First-principles data

## TaMoN in P3m1, #156, in the HfMoN lattice
DFT (PBEsol) results
ρλ figure of merit for basal-plane transport: 7.802 10⁻¹⁶ Ω m²
c-axis resistivity–mean free path product: 6.742 10⁻¹⁶ Ω m²

## beta-Sn, +2.4% (001) biaxial strain, out-of-plane dimension fixed
PBE+D3(BJ) results
ρλ figure of merit for basal-plane transport: 8.067 10⁻¹⁶ Ω m²
c-axis resistivity–mean free path product: 9.469 10⁻¹⁶ Ω m²
mean biaxial stress (tension positive): 2.517 GPa

## 2H-Ag, starting from hexagonal close packing
DFT (PBEsol) results
ρλ figure of merit for basal-plane transport: 7.934 10⁻¹⁶ Ω m²
c-axis resistivity–mean free path product: 8.743 10⁻¹⁶ Ω m²
structural energy difference ΔE relative to the fcc phase: 4.61 meV/atom

## Hf2Au in I4/mmm, #139
DFT (PBEsol) results
ρλ figure of merit for basal-plane transport: 19.03 10⁻¹⁶ Ω m²
c-axis resistivity–mean free path product: 21.65 10⁻¹⁶ Ω m²

## α-Pt2Si
DFT (PBEsol) results
ρλ figure of merit for basal-plane transport: 16.96 10⁻¹⁶ Ω m²
c-axis resistivity–mean free path product: 6.205 10⁻¹⁶ Ω m²

## tetra-auricupride (AuCu)
DFT (PBEsol) results
ρλ figure of merit for basal-plane transport: 7.909 10⁻¹⁶ Ω m²
c-axis resistivity–mean free path product: 8.738 10⁻¹⁶ Ω m²

## TiGa2 in I4/mmm, on the lattice of TiAl2
DFT (PBEsol) results
ρλ figure of merit for basal-plane transport: 11.89 10⁻¹⁶ Ω m²
c-axis resistivity–mean free path product: 15.08 10⁻¹⁶ Ω m²

## RuIrAgTi in P3m1, #156
r2SCAN meta-GGA results
ρλ figure of merit for basal-plane transport: 6.694 10⁻¹⁶ Ω m²
c-axis resistivity–mean free path product: 12.98 10⁻¹⁶ Ω m²

## TaVC2 in P-3m1, #164, in the MoVC2 lattice
DFT (PBEsol) results
ρλ figure of merit for basal-plane transport: 6.897 10⁻¹⁶ Ω m²
c-axis resistivity–mean free path product: 9.131 10⁻¹⁶ Ω m²

## rock-salt TaC, uniaxially strained by +3.6% along [001]
DFT (PBE) results
ρλ figure of merit for basal-plane transport: 7.104 10⁻¹⁶ Ω m²
c-axis resistivity–mean free path product: 7.417 10⁻¹⁶ Ω m²
strain energy: 24.94 meV/atom
uniaxial tensile stress (negative in compression): 19.98 GPa

## AlB2-type YSi2, in the YGa2 lattice
DFT (PBEsol) results
ρλ figure of merit for basal-plane transport: 6.873 10⁻¹⁶ Ω m²
c-axis resistivity–mean free path product: 13.04 10⁻¹⁶ Ω m²

## TaNbMo in I4mm, #107
r2SCAN meta-GGA results
ρλ figure of merit for basal-plane transport: 5.841 10⁻¹⁶ Ω m²
c-axis resistivity–mean free path product: 10.36 10⁻¹⁶ Ω m²

## B2 YZn, under biaxial strain of +1% in the (001) plane
DFT (PBEsol) results
ρλ figure of merit for basal-plane transport: 10.16 10⁻¹⁶ Ω m²
c-axis resistivity–mean free path product: 10.59 10⁻¹⁶ Ω m²
strain energy: 1.316 meV/atom
mean biaxial stress (tension positive): 0.957 GPa

## B2 MgLa, ε = +2% along [001], all other strain components zero
r2SCAN meta-GGA results
ρλ figure of merit for basal-plane transport: 16.53 10⁻¹⁶ Ω m²
c-axis resistivity–mean free path product: 15.42 10⁻¹⁶ Ω m²
strain energy: 1.682 meV/atom
uniaxial tensile stress (negative in compression): 0.894 GPa

## body-centered cubic Li, under biaxial strain of -2.25% in the (111) plane
r2SCAN meta-GGA results
ρλ figure of merit for basal-plane transport: 9.398 10⁻¹⁶ Ω m²
c-axis resistivity–mean free path product: 9.549 10⁻¹⁶ Ω m²
strain energy: 1.644 meV/atom
mean biaxial stress (tension positive): -0.669 GPa

## Au in Fm-3m, +1% biaxial strain in the (001) plane
DFT (PBE) results
ρλ figure of merit for basal-plane transport: 8.781 10⁻¹⁶ Ω m²
c-axis resistivity–mean free path product: 8.878 10⁻¹⁶ Ω m²
mean biaxial stress (tension positive): -0.002 GPa